Calculated properties

* cubic Sc6Ga2N (Fm-3m, no. 225), biaxial ε∥ = -0.5%, (001) plane: r2SCAN meta-GGA basal-plane ρe-ph at 300 K 73.96 μΩ cm, phonon resistivity ρph parallel to c at T = 300 K 74.27 μΩ cm, λep 0.457, electron mean free path (EMFP) at 300 K 2.823 nm
* NbRh2Al (P4/mmm), on the lattice of MoRh2Al: r2SCAN meta-GGA basal-plane ρe-ph at 300 K 10.04 μΩ cm, phonon resistivity ρph parallel to c at T = 300 K 8.399 μΩ cm, λep 0.514, electron mean free path (EMFP) at 300 K 12.74 nm
* Ni3Ga2Al (P-3m1): r2SCAN meta-GGA basal-plane ρe-ph at 300 K 8.475 μΩ cm, phonon resistivity ρph parallel to c at T = 300 K 8.747 μΩ cm, λep 0.392, electron mean free path (EMFP) at 300 K 11.63 nm
* tetragonal BaCdAu2Ga (I-4m2, no. 119): r2SCAN meta-GGA basal-plane ρe-ph at 300 K 27.50 μΩ cm, phonon resistivity ρph parallel to c at T = 300 K 70.73 μΩ cm, λep 0.669, electron mean free path (EMFP) at 300 K 4.995 nm
* TiAu3 (I4/mmm): r2SCAN meta-GGA basal-plane ρe-ph at 300 K 35.02 μΩ cm, phonon resistivity ρph parallel to c at T = 300 K 48.89 μΩ cm, λep 0.578, electron mean free path (EMFP) at 300 K 3.336 nm
* tetragonal Y2LiSb4 (P-4m2, no. 115), fixed Y2ZnSb4 cell: r2SCAN meta-GGA basal-plane ρe-ph at 300 K 20.69 μΩ cm, phonon resistivity ρph parallel to c at T = 300 K 133.7 μΩ cm, λep 0.506, electron mean free path (EMFP) at 300 K 6.548 nm
* tetragonal ZrNb2Si2 (P4/mbm, no. 127): r2SCAN meta-GGA basal-plane ρe-ph at 300 K 31.73 μΩ cm, phonon resistivity ρph parallel to c at T = 300 K 19.61 μΩ cm, λep 0.174, electron mean free path (EMFP) at 300 K 12.23 nm
* trigonal TiMoN (P31m, no. 157): r2SCAN meta-GGA basal-plane ρe-ph at 300 K 65.36 μΩ cm, phonon resistivity ρph parallel to c at T = 300 K 34.60 μΩ cm, λep 0.446, electron mean free path (EMFP) at 300 K 3.572 nm
* TiMo5 (P-3m1): DFT (PBEsol) basal-plane ρe-ph at 300 K 5.452 μΩ cm, phonon resistivity ρph parallel to c at T = 300 K 6.226 μΩ cm, λep 0.265, electron mean free path (EMFP) at 300 K 15.22 nm
* tetragonal Hf2RuZn (P4/mmm, no. 123): r2SCAN meta-GGA basal-plane ρe-ph at 300 K 27.37 μΩ cm, phonon resistivity ρph parallel to c at T = 300 K 21.00 μΩ cm, λep 0.193, electron mean free path (EMFP) at 300 K 11.97 nm
* LaPd2Ga3 (P6/mmm): r2SCAN meta-GGA basal-plane ρe-ph at 300 K 18.57 μΩ cm, phonon resistivity ρph parallel to c at T = 300 K 19.06 μΩ cm, λep 0.522, electron mean free path (EMFP) at 300 K 7.653 nm
* tetragonal PtAuSn4 (P4/mmm, no. 123): r2SCAN meta-GGA basal-plane ρe-ph at 300 K 24.15 μΩ cm, phonon resistivity ρph parallel to c at T = 300 K 18.41 μΩ cm, λep 0.643, electron mean free path (EMFP) at 300 K 6.829 nm
* hexagonal Ti3SnN2 (P6_3/mmc, no. 194): r2SCAN meta-GGA basal-plane ρe-ph at 300 K 62.13 μΩ cm, phonon resistivity ρph parallel to c at T = 300 K 64.02 μΩ cm, λep 0.635, electron mean free path (EMFP) at 300 K 2.861 nm
* rhombohedral Y2GaTe (R-3m, no. 166), fixed La2GaTe cell: r2SCAN meta-GGA basal-plane ρe-ph at 300 K 63.54 μΩ cm, phonon resistivity ρph parallel to c at T = 300 K 364.1 μΩ cm, λep 0.539, electron mean free path (EMFP) at 300 K 3.486 nm
* BaRu2SiP (I4mm): r2SCAN meta-GGA basal-plane ρe-ph at 300 K 21.90 μΩ cm, phonon resistivity ρph parallel to c at T = 300 K 17.02 μΩ cm, λep 0.244, electron mean free path (EMFP) at 300 K 10.48 nm
* tetragonal CaRuNiSi2 (I-4m2, no. 119): r2SCAN meta-GGA basal-plane ρe-ph at 300 K 14.95 μΩ cm, phonon resistivity ρph parallel to c at T = 300 K 10.99 μΩ cm, λep 0.219, electron mean free path (EMFP) at 300 K 12.31 nm